revPBE+D3(BJ) predicts that Ag (+2% [001] uniaxial strain, lateral dimensions fixed) has a DOS near EF (about ±0.2 eV) of 0.261 states/eV per atom, a ⟨vF⟩ of 14.38 10⁵ m/s, an E_strain of 2.354 meV per atom and a uniaxial stress (tension positive) of 2.624 GPa. DFT (r2SCAN) gives RuNi in R-3m (+3% biaxial strain in the (0001) plane) a DOS near EF (about ±0.2 eV) of 1.260 states/eV per atom, a ⟨vF⟩ of 3.990 10⁵ m/s, an E_strain of 36.41 meV per atom and a mean in-plane stress (negative in compression) of 15.04 GPa. DFT (PBE) gives MoN2Ta in P4/mmm (remark: doubtful) a DOS near EF (about ±0.2 eV) of 0.569 states/eV per atom and a ⟨vF⟩ of 5.926 10⁵ m/s. MS2 predicts that β-LiAl in Fd-3m has a DOS near EF (about ±0.2 eV) of 0.097 states/eV per atom. DFT (PBEsol) gives Ba2Ag2CSe in P-6m2 (remark: doubtful) a DOS near EF (about ±0.2 eV) of 0.096 states/eV per atom. DFT (LDA) gives Pd in Fm-3m (-3% biaxial strain in the (001) plane, other dimensions held) a DOS near EF (about ±0.2 eV) of 1.902 states/eV per atom, a ⟨vF⟩ of 3.330 10⁵ m/s, an E_strain of 40.83 meV per atom and a mean in-plane stress (negative in compression) of -17.16 GPa. DFT (PBE) predicts that Ag6AlBi in Pmm2 (+1.5% [010] uniaxial strain, lateral dimensions fixed) has a DOS near EF (about ±0.2 eV) of 0.295 states/eV per atom. DFT (PBE) gives Pd3Pt3Si2 in Pmmm a DOS near EF (about ±0.2 eV) of 0.319 states/eV per atom. DFT (PBE) predicts that AlNW2 in P63/mmc (-3% equibiaxial strain in (11-20)) has a DOS near EF (about ±0.2 eV) of 0.527 states/eV per atom, an E_strain of 26.84 meV per atom and a mean in-plane stress (negative in compression) of -11.11 GPa. rSCAN gives WC-type NbN in P-6m2 a DOS near EF (about ±0.2 eV) of 0.091 states/eV per atom. DFT (r2SCAN) predicts that antiperovskite Sc3AlC in Pm-3m has a DOS near EF (about ±0.2 eV) of 0.132 states/eV per atom, a Hill shear modulus of 89.91 GPa, a modulus of elasticity (Hill average) of 209.9 GPa, an elastic modulus C11 of 232.5 GPa, an elastic modulus C12 of 41.46 GPa and an elastic modulus C44 of 86.37 GPa. DFT (PBE) gives WMo in Cmmm a DOS near EF (about ±0.2 eV) of 0.548 states/eV per atom, a ⟨vF⟩ of 7.526 10⁵ m/s and an E − E(P21/m) of -0.92 meV per atom. TPSS predicts that GaO6Sr2V in P4/mmm has a DOS near EF (about ±0.2 eV) of 0.091 states/eV per atom. DFT (LDA) predicts that AlLi2SbZn2 in R3m (ε_[0001] = +2%, uniaxial) has a DOS near EF (about ±0.2 eV) of 0.283 states/eV per atom, an E_strain of 1.642 meV per atom and a uniaxial stress (tension positive) of 1.769 GPa. rSCAN gives Cu in I4/mmm a DOS near EF (about ±0.2 eV) of 0.301 states/eV per atom and a ⟨vF⟩ of 11.28 10⁵ m/s. DFT (PBE) gives Ag3Bi2Cu3 in Pmm2 a DOS near EF (about ±0.2 eV) of 0.400 states/eV per atom.